According to PBEsol ΔSCF on r2SCAN+rVV10 geometries, an F atom (bonded to Si of the surface; F-surface Si 1.59 Å; one of 3 alike) of reacted SF6 (split into F2S (on N) and 4 × F (on Si)) on clean (0001) surface of β-Si₃N₄ (adsorbate coverage of 0.67 per nm²) (remark: not checked against measurements; the surface is metastable, as it has a lower form; other products may be lower) has a F 1s XPS chemical shift referenced to the F atom bonded to S in the free SF₆ molecule of -3.32 eV.